DFT results

crystal & space group & case & method & result & measured \\
\hline
matlockite-type BaIF & - & - & r2SCAN meta-GGA & net moment 0.00 μB per atom & - \\
NiAs-type MnSe & P6_3/mmc & transition: Néel & r²SCAN linear response & Curie-Weiss temperature by linear response -766 K; magnon bandwidth by linear response 71 meV; magnon speed by linear response 32.6 km/s & MnSe (α, B1, Fm-3m): Curie-Weiss temperature -373 K \\